Calculated properties

Q: What does r2SCAN meta-GGA give for NiGeP in P21/c?
A: The mass density is 6.23 g/cc, the E_compound − E_competing phases is 47 meV/atom, the cohesive energy is 4.25 eV per atom and the density of states at the Fermi level is 0.13 per eV per atom.

Task: estimate the r2SCAN meta-GGA result for BaTeS3 in Pnma.
Answer: mass density 4.12 g/cc, E_compound − E_competing phases -44 meV/atom and cohesive energy 3.70 eV per atom

Q: What does r2SCAN meta-GGA give for Be2SnSiP4 in I-4?
A: The mass density is 3.28 g/cc, the E_compound − E_competing phases is 18 meV/atom and the cohesive energy is 3.99 eV per atom.

Q: What does r²SCAN+rVV10 give for In8Te12Se3 in C2/c?
A: The mass density is 5.84 g/cc, the E_compound − E_competing phases is -15 meV/atom and the cohesive energy is 3.02 eV per atom.

Task: estimate the r2SCAN meta-GGA result for Ba2TaN3 in C2/c.
Answer: mass density 6.79 g/cc, E_compound − E_competing phases -256 meV/atom and cohesive energy 5.72 eV per atom

Task: estimate the r2SCAN meta-GGA result for CaZnSn in P63mc.
Answer: mass density 5.26 g/cc, E_compound − E_competing phases -56 meV/atom, cohesive energy 2.85 eV per atom and density of states at the Fermi level 0.08 per eV per atom

Task: estimate the r2SCAN meta-GGA result for Ru4AlSi3 in I4/mmm.
Answer: mass density 8.59 g/cc, E_compound − E_competing phases 5 meV/atom, cohesive energy 6.08 eV per atom and density of states at the Fermi level 0.17 per eV per atom

Task: estimate the r²SCAN+rVV10 result for Ag3AsSe3 in R3c.
Answer: mass density 6.57 g/cc, E_compound − E_competing phases 21 meV/atom and cohesive energy 3.07 eV per atom

Q: What does optB86b-vdW give for Sn2SeS in Pmc21?
A: The mass density is 5.60 g/cc and the E_compound − E_competing phases is 3 meV/atom.

Q: What does r2SCAN meta-GGA give for MgPd3Ga2 in P-3m1?
A: The mass density is 9.02 g/cc, the E_compound − E_competing phases is 14 meV/atom, the cohesive energy is 3.96 eV per atom and the density of states at the Fermi level is 0.34 per eV per atom.

Task: estimate the r2SCAN meta-GGA result for Cs2TiGe3O9 in P63/m.
Answer: mass density 4.77 g/cc, E_compound − E_competing phases -20 meV/atom and cohesive energy 5.11 eV per atom

Task: estimate the r2SCAN meta-GGA result for TmTi2Pd9 in P4/mmm.
Answer: mass density 11.02 g/cc, E_compound − E_competing phases -10 meV/atom and density of states at the Fermi level 0.14 per eV per atom

Task: estimate the r²SCAN+rVV10 result for Sc7Ir2S2 in Imm2.
Answer: mass density 6.02 g/cc, E_compound − E_competing phases 37 meV/atom, cohesive energy 5.86 eV per atom and density of states at the Fermi level 0.51 per eV per atom

Q: What does r2SCAN meta-GGA give for RbYO2 in R-3m?
A: The mass density is 5.02 g/cc, the E_compound − E_competing phases is -115 meV/atom and the cohesive energy is 5.59 eV per atom.

Task: estimate the r2SCAN meta-GGA result for strontium zinc niobate in P-3m1.
Answer: mass density 5.63 g/cc, E_compound − E_competing phases -6 meV/atom and cohesive energy 6.02 eV per atom
As measured, Sr3ZnNb2O9 (P-3m1) has a density of 5.667 g/cm³ (1:2 ordered hexagonal perovskite, theoretical density from lattice parameters).

Q: What does r²SCAN+rVV10 give for Ag2In2GeSe6 in Cc?
A: The mass density is 5.73 g/cc, the E_compound − E_competing phases is 7 meV/atom and the cohesive energy is 3.34 eV per atom.

Q: What does HSE06 hybrid DFT give for M'-holmium tantalate?
A: The mass density is 9.36 g/cc and the E_compound − E_competing phases is -64 meV/atom.

Task: estimate the r2SCAN meta-GGA result for Ca4CeN4 in C2/m.
Answer: mass density 3.69 g/cc, E_compound − E_competing phases 40 meV/atom and cohesive energy 4.66 eV per atom

Q: What does r2SCAN meta-GGA give for BaLaAuS3 in Cmcm?
A: The mass density is 6.04 g/cc, the E_compound − E_competing phases is 42 meV/atom and the cohesive energy is 4.92 eV per atom.

Task: estimate the r²SCAN+rVV10 result for defect chalcopyrite zinc aluminum selenide.
Answer: mass density 4.35 g/cc, E_compound − E_competing phases -28 meV/atom and cohesive energy 3.83 eV per atom
Experimentally, it has a density of 4.37 g/cm³ (direct experimental density, not x-ray).

Task: estimate the r2SCAN meta-GGA result for Cu3Au4In in I4/mmm.
Answer: mass density 14.43 g/cc, E_compound − E_competing phases 33 meV/atom, cohesive energy 3.55 eV per atom and density of states at the Fermi level 0.30 per eV per atom

Q: What does r²SCAN+rVV10 give for AgIn24As7Se48 in P1?
A: The mass density is 5.47 g/cc, the E_compound − E_competing phases is 49 meV/atom, the cohesive energy is 3.21 eV per atom and the density of states at the Fermi level is 0.00 per eV per atom.

Q: What does r²SCAN+rVV10 give for KScSe2 in R-3m?
A: The mass density is 3.91 g/cc, the E_compound − E_competing phases is -141 meV/atom and the cohesive energy is 4.53 eV per atom.

Task: estimate the r2SCAN meta-GGA result for SrAl2SiO3N2 in P212121.
Answer: mass density 3.63 g/cc, E_compound − E_competing phases 3 meV/atom and cohesive energy 6.08 eV per atom
As measured, it has a density of 3.701 g/cm³ (orthorhombic, calculated from lattice parameters).

Q: What does r²SCAN+rVV10 give for Fe9Co7 in Pm-3m?
A: The mass density is 8.44 g/cc, the E_compound − E_competing phases is -4 meV/atom, the cohesive energy is 5.15 eV per atom and the density of states at the Fermi level is 0.22 per eV per atom.

Task: estimate the r2SCAN meta-GGA result for NiCd in Fd-3m.
Answer: mass density 9.33 g/cc, E_compound − E_competing phases 15 meV/atom, cohesive energy 2.87 eV per atom and density of states at the Fermi level 0.60 per eV per atom

Task: estimate the r²SCAN+U result for NiAsO3 in R-3.
Answer: mass density 5.28 g/cc and E_compound − E_competing phases 350 meV/atom

Q: What does r2SCAN meta-GGA give for Tm5Rh4Si10 in P4/mbm?
A: The mass density is 7.80 g/cc, the E_compound − E_competing phases is 33 meV/atom and the density of states at the Fermi level is 0.37 per eV per atom.

Q: What does r2SCAN meta-GGA give for Sr5W3O14 in Aea2?
A: The mass density is 6.39 g/cc, the E_compound − E_competing phases is 68 meV/atom and the cohesive energy is 6.18 eV per atom.

Q: What does r2SCAN meta-GGA give for yavapaiite-type BaMo(PO4)2?
A: The mass density is 4.12 g/cc, the E_compound − E_competing phases is -15 meV/atom and the cohesive energy is 5.69 eV per atom.

Q: What does r2SCAN meta-GGA give for Sc6As5S in C2/m?
A: The mass density is 4.67 g/cc, the E_compound − E_competing phases is -3 meV/atom, the cohesive energy is 5.16 eV per atom and the density of states at the Fermi level is 0.18 per eV per atom.

Q: What does r²SCAN+rVV10 give for Sr2PtGe in Cmcm?
A: The mass density is 7.37 g/cc, the E_compound − E_competing phases is 64 meV/atom, the cohesive energy is 4.28 eV per atom and the density of states at the Fermi level is 0.17 per eV per atom.